Computed values

Calculations on a rearranged form of fluorinated monoclinic HfO2(-111), with F, after replacing 4.6 O per nm² by 2 F each (1.31 nm² cell) with HSE06//r2SCAN+rVV10 (remark: a rebuilt layer, which a real surface needn't reach) yield a vacuum potential energy step change from the unmodified surface, relative to the deep-slab potential of -0.33 eV.
With r2SCAN+rVV10, we obtain for an initially bare wurtzite ZnO(10-10) slab with 1.5 adsorbed HCl per nm² (lateral cell area of 1.34 nm²) a vacuum potential energy step change from the unmodified surface, relative to the deep-slab potential of 0.82 eV.
With RPBE//r2SCAN+rVV10, we obtain for Ge(100) slab with HBr uptake of 1.6 molecules per square nanometre, built from the bare p(2×2) surface with buckled dimers (lateral cell area of 1.28 nm²) (remark: r2SCAN+rVV10 missed its lab check on level shifts) a vacuum potential energy step change from the unmodified surface, relative to the deep-slab potential of 0.46 eV.
With rev-vdW-DF2//r2SCAN+rVV10, we obtain for Si0.5Ge0.5(100)-(2×1), with one H on each dimer atom, after adsorbing 4.9 HF per nm² (1.23 nm² cell) (remark: a rebuilt layer, which a real surface needn't reach; one random arrangement of the alloy; r2SCAN+rVV10 missed its lab check on level shifts) a vacuum potential energy step change from the unmodified surface, relative to the deep-slab potential of 0.45 eV.
With rev-vdW-DF2//r2SCAN+rVV10, we obtain for a rearranged form of bare β-Ga2O3(010), after replacing 2.9 O per nm² by S (1.37 nm² cell) a vacuum potential energy step change from the unmodified surface, relative to the deep-slab potential of 0.08 eV.
With rev-vdW-DF2//r2SCAN+rVV10, we obtain for the surface of amorphous InGaZnO₄, initially clean, with HF adsorbed at an areal density of 7.7 nm⁻² (lateral cell area of 1.16 nm²) (remark: a rebuilt layer, which a real surface needn't reach; one patch of a glass that a learned potential made) a vacuum potential energy step change from the unmodified surface, relative to the deep-slab potential of -0.34 eV.
With HSE06//r2SCAN+rVV10, we obtain for rearranged fluorinated rutile TiO₂(110) with F at terminal and bridging sites, after HF adsorption to a coverage of 0.9 nm⁻² (lateral cell area of 1.15 nm²) (remark: sensitive to the slab's thickness) a vacuum potential energy step change from the unmodified surface, relative to the deep-slab potential of -0.05 eV.
With rev-vdW-DF2//r2SCAN+rVV10, we obtain for silanol-terminated alpha-cristobalite SiO₂ (101) surface (4.9 single OH/nm²) after a HCl uptake of 1.2 molecules/nm² (lateral cell area of 1.63 nm²) a vacuum potential energy step change from the unmodified surface, relative to the deep-slab potential of 0.26 eV.